First-principles data

Q: What does r2SCAN-D4/SMD//B3LYP-D4 give for the aqueous cleavage of the Ga-O bond of Ga(OH)2(H2O)-OSn(OH)3 (a cluster model of an oxide of In, Ga, Zn or Sn, such as IGZO or ITO) by water (hydrolysis pathway, in pure water, 3 extra water molecules treated explicitly) (remark: this method missed its lab check; the change with temperature is unreliable; the metal has fewer neighbors than in many solids, so may react far more easily than its film; the metal may hold too few waters; ωB97M-V's barriers on metals are below measured ones; forms with a further bridge, which can be much lower, were left out)?
A: The log10 of the Eyring rate per bond in s⁻¹ (80 °C, in pure water) is 8.9 and the log10 of the Eyring rate per bond in s⁻¹ (160 °C, in pure water) is 9.7.

Q: What does hybrid DFT (HSE06) give for C on As's site next to a vacancy of As in zinc-blende GaAs (space group F-43m) (in its lowest form at each charge)?
A: The lowest principal value of the elastic dipole (positive if it expands the crystal) (charge +2, Fermi level at the valence band top) is -4.1 eV, the middle principal value of the elastic dipole (positive if it expands the crystal) (charge +2, Fermi level at the valence band top) is -3.4 eV and the highest principal value of the elastic dipole (positive if it expands the crystal) (charge +2, Fermi level at the valence band top) is 0.4 eV.

Q: What does ωB97M-V/SMD//B3LYP-D4 give for aqueous Ge(OH)3-OSi(OH)3 (before any attack on the bond shown by the dash)?
A: The Ge-O Wiberg bond order (bond to the leaving group) is 0.70, the intrinsic atomic orbital charge on the central Ge is 1.81 e, the intrinsic atomic orbital charge on the leaving O is -0.99 e, the HOMO energy is -11.468 eV and the LUMO energy (may be a diffuse state) is 0.370 eV.

Q: What does DFT (r2SCAN) give for interstitial nitrogen (N_i) in c-indium oxide (q = 0, point group C1)?
A: The bond length N-O (at the defect) is 1.353 Å and the net spin moment is 1 μB.

Task: estimate the RPBE//rev-vdW-DF2 result for the reaction SiIN(C(CH3)(NCH3))(CH3)* → Me-amd* + SiI* on Si-terminated CoSi2(111) (Me-amd: N,N'-dimethylacetamidinate).
Answer: activation barrier from the adsorbed reactant 1.19 eV

Q: What does r2SCAN+rVV10 give for a free-standing HfO2 slab (parent phase: monoclinic P21/c, orientation: (-111), cation layers: 10) (no adsorbates) (remark: not checked against measurements)?
A: The mean bond length of O bound to 2 cations (at the surface) is 1.97 Å, the mean Bader charge of O bound to 2 cations (at the surface) is -1.21 e, the mean bond length of O bound to 3 cations (at the surface) is 2.13 Å, the mean Bader charge of O bound to 3 cations (at the surface) is -1.33 e, the mean bond length of O bound to 4 cations (at the surface) is 2.18 Å and the mean Bader charge of O bound to 4 cations (at the surface) is -1.35 e.

Task: estimate the r2SCAN with semicore states result for an In atom (bonded to 6 O at 2.06 to 2.58 Å) in In-Ga-Zn oxide (amorphous, 4:1:1 metal atomic ratio) (quenched sample no. 3, free of defects) (remark: such values missed their lab check, which had only other elements; a learned potential made the glass).
Answer: quadrupole coupling C_Q of ¹¹⁵In 273 MHz

Task: estimate the binary-encounter-Bethe (BEB) theory on Hartree-Fock orbitals with an ωB97M-V threshold result for gaseous Si(allyl)H3 (name: (allyl)silane) (remark: not checked against measurements).
Answer: peak total electron-impact ionization cross section 11.5 Å² and electron energy at the peak of the ionization cross section 70 eV

Q: What does r2SCAN+rVV10//rev-vdW-DF2 give for the reaction CH3C(O)2CHC(CH3)O* → CH3C(CH)O* + CH3C(O)O* on Ir(211) (remark: not checked against measurements)?
A: The reaction energy (each species adsorbed separately) is -1.78 eV.

Q: What does DFT-PBEsol give for Mg substituting for Ru at the Σ5 (310)[001] symmetric tilt grain boundary in RuAl with the CsCl structure (solute coverage of one atom per 0.84 nm²) (remark: not checked against measurements)?
A: The segregation energy from a substitutional site in bulk RuAl (negative if bound) (most stable site) is -1.16 eV.

Task: estimate the HSE06 (partly with r2SCAN force constants) + T-matrix and Boltzmann transport result for niobium at a substitutional site (Nb_Si) in silicon (q = -1, S = 2/2, without phonon–carrier scattering, n_def = 1×10²⁰ cm⁻³) (remark: the same calculation in r2SCAN missed its lab check on dopants that give free carriers; leaves out scattering by the defect's spin or reorientation; from a small supercell, whose images affect the defect strongly).
Answer: lattice thermal conductivity at 200 K 99.3 W/(m K), lattice thermal conductivity at 400 K 56.7 W/(m K) and lattice thermal conductivity at 600 K 41.0 W/(m K)

Task: estimate the DFT (r2SCAN) result for N on O's site with added H near the interface of amorphous Al2O3 on bixbyite In2O3(001) (7.2 Å into the bixbyite In2O3 from interface 1) (remark: one site in one model; the passivant doesn't stay bonded at the defect; the same calculation in HSE06 missed its lab check).
Answer: transition level above valence band of bixbyite In2O3 (+3/0) 0.43 eV

Q: What does PBE0-D3(BJ)/SMD//B3LYP-D4 with no outer waters give for [Fe(H2O)6]³⁺(aq) + C4H5NO4²⁻(aq) ⇌ [Fe(C4H5NO4)(H2O)3]⁺(aq) + 3 H2O (ligand, in any protonation state: iminodiacetate) (remark: the same calculation in ωB97M-V/SMD missed its lab check; the method's mean absolute error on like measurements is 8.8 log units)?
A: The log10 of the binding constant at 25 °C is 36.9.

Task: estimate the vdW-DF2 result for adsorbed TiI4 on clean NiAl(110) (adsorbed without dissociation, 1.08/nm²) (remark: the same calculation in r2SCAN+rVV10 missed its lab check; at best metastable, as a reacted form is lower in r2SCAN+rVV10).
Answer: adsorption energy (negative if bound) -0.74 eV

Q: What does transition-state theory on HSE06-D3(BJ)//r2SCAN+rVV10 give for bis(cyclopentadienyl)dimethylhafnium adsorbed on hydroxylated m-ZrO2(-111) surface (4.5 bridging OH/nm²) (supercell area 1.33 nm², p_gas = 10 Pa) (remark: not checked against measurements; includes a rearrangement of the surface)?
A: The log10 of the equilibrium fractional coverage by the intact molecule, ignoring reactions (250 °C) is -1.7.

Q: What does r2SCAN+rVV10 give for the band of the Ru-O stretch of O bonded to Mo and Ru (the lower in wavenumber of 2 such; one mode per cell) at the reacting site after the step MoO2Cl2 → MoO2Cl* + Cl* on adsorbate-free Ru(0001) (in-plane cell area of 1.0 nm²) (remark: the product may have lower forms)?
A: The mean length of the stretching bonds is 2.086 Å, the Cartesian force constant between the bond's two atoms (along the bond) is 6.5 eV/Å² and the share of the named motion in the band is 70 %.